{"compound": "(10-10)-oriented InRuZr6 surface", "space_group": "R-3", "system": "9.3-Å-thick slab", "method": "DFT-HSE06", "remark": "doubtful: it includes the strain energy of another functional's geometry", "surface energy per unit area [J/m2]": 1.86}
{"compound": "AuInSn", "space_group": "F-43m", "system": "(110) surface, 7.0 Å film", "method": "DFT (LDA)", "D(E) averaged from about 0.2 eV below to about 0.2 eV above EF [states/eV per atom]": 0.604}
{"compound": "Ni2Fe7", "space_group": "P-3m1", "method": "DFT-PBEsol", "V/N [Å³/atom]": 11.1}
{"compound": "(001)-oriented AlIr8 surface", "space_group": "I4/mmm", "system": "7.7-Å-thick slab", "method": "DFT-r2SCAN", "average nearest-neighbor distance [angstrom]": 2.640, "slab thickness d between the centres of the outermost atoms [angstrom]": 5.656, "minimum distance between any two atoms [angstrom]": 2.628}
{"compound": "(001)-oriented In4Cu surface", "space_group": "P4/nbm", "system": "17.3-Å-thick slab", "method": "HSEsol", "computed band-gap energy [eV]": 0.00}
{"compound": "Nb3Ru4Ga", "space_group": "R-3m", "method": "WC", "D(E) averaged from about 0.4 eV below to about 0.4 eV above EF [states/eV per atom]": 0.892}
{"compound": "(101)-oriented AlMn3V2 surface", "space_group": "P4/mmm", "system": "8.2-Å-thick slab", "method": "SOGGA", "remark": "doubtful: it includes the strain energy of another functional's geometry", "surface energy per unit area [J/m2]": 2.90}
{"compound": "Sn3InPt12", "space_group": "P4/mmm", "system": "nickel atom occupying a platinum lattice site (site 1 of 5), on 1 of 24 sublattice sites", "method": "DFT-PBEsol", "D(E) averaged from about 0.4 eV below to about 0.4 eV above EF [states/eV per atom]": 0.446}
{"compound": "Al2TaNbO8", "space_group": "C2", "system": "neutral Ta-on-Al antisite (site 2 of 2), 24-atom cell, from the pure elements", "method": "DFT-HSE06", "remark": "doubtful: it includes the strain energy of another functional's geometry", "formation energy [eV]": 2.67}
{"compound": "BiSn2Ba5", "space_group": "Fmmm", "method": "DFT-r2SCAN", "length of lattice vector a [angstrom]": 13.02, "b-axis lattice constant [angstrom]": 13.02, "c-axis length [angstrom]": 16.56}
{"compound": "Ag2Y3Si4", "space_group": "C2/m", "system": "germanium atom occupying a silicon lattice site (next to 2 Ag and 1 Si), on 1 of 12 sublattice sites", "method": "DFT-HSE06", "D(E) averaged from about 0.4 eV below to about 0.4 eV above EF [states/eV per atom]": 0.282}
{"compound": "HgAuLi3Hf", "space_group": "P3m1", "method": "HISS", "V/N [Å³/atom]": 18.6}
{"compound": "(001)-oriented CaLiSb surface", "space_group": "Pnma", "system": "16.4-Å-thick slab", "method": "PET-MAD-S 1.6 (machine-learned potential)", "surface energy per unit area [J/m2]": 0.78}
{"compound": "CuCo2Ti3", "space_group": "P-3m1", "method": "EAM (force field)", "bulk modulus B [GPa]": 124}
{"compound": "Sn2CdPb2S5", "space_group": "R-3m", "method": "HSE03", "computed lowest direct band-gap energy E_dir [eV]": 0.552}
{"compound": "(010)-oriented Ni2Ti13 surface", "space_group": "P-1", "system": "12.8-Å-thick slab", "method": "DFT-HSE06", "D(E) averaged from about 0.2 eV below to about 0.2 eV above EF [states/eV per atom]": 0.585}
{"compound": "TeAsCl", "system": "isolated sheet", "method": "HISS", "remark": "doubtful", "ionization potential (IP) [eV]": 7.85}
{"compound": "(001)-oriented Rh2W surface", "space_group": "I41/amd", "system": "11.5-Å-thick slab", "method": "DFT-r2SCAN", "surface energy per unit area [J/m2]": 3.36}
{"compound": "SnGe5", "space_group": "P-4m2", "system": "aluminum atom occupying a germanium lattice site (site 3 of 6), on 1 of 20 sublattice sites", "method": "PET-OMAD-S (machine-learned potential)", "substitution energy E_sub [eV]": 0.21}
{"compound": "(11-20)-oriented AlInPSb surface", "space_group": "P3m1", "system": "4.2-Å-thick slab", "method": "PBEsol+D3(BJ)", "E_vac − E_CBM [eV]": 3.58}
{"compound": "(100)-oriented SnCd2SiAs4 surface", "space_group": "I-4", "system": "14.9-Å-thick slab", "method": "mBEEF", "computed band-gap energy [eV]": 1.01}
{"compound": "(010)-oriented Zn2SnMgO4 surface", "space_group": "Cm", "system": "8.4-Å-thick slab", "method": "DFT-r2SCAN", "surface energy per unit area [J/m2]": 0.54}
{"compound": "MoP", "space_group": "P3m1", "system": "Fe substituting for Mo, 1 in 18", "method": "DFT-PBEsol", "D(E) averaged from about 0.4 eV below to about 0.4 eV above EF [states/eV per atom]": 0.406, "DOS spin polarization near EF [%]": -0.74, "net spin magnetisation per cell [μB]": 1.357, "largest single-site spin moment (m_max) [μB]": 1.380}
{"compound": "VTiO3", "space_group": "R3c", "system": "manganese atom occupying a vanadium lattice site, on 1 of 8 sublattice sites", "method": "DFT-HSE06", "computed maximum gap around the Fermi energy [eV]": 0.990, "computed gap between the highest occupied and lowest unoccupied levels [eV]": 0.990, "net spin magnetisation per cell [μB]": 2, "largest single-site spin moment (m_max) [μB]": 4.478}